Simulation summary

Compound & System & Method & Distance from Ni to B (the 4 nearest B) [Å] & Stretching force constant between Ni and B (the 4 nearest B) [eV/Å²] & Distance from Ni to N (the 6 nearest N) [Å] & Stretching force constant between Ni and N (the 6 nearest N) [eV/Å²] \\
\hline
c-boron nitride & Ni in an interstitial position, charge state +2, 2 unpaired electrons & HSE06 & 1.79 & 20.3 & 1.89 & 14.9 \\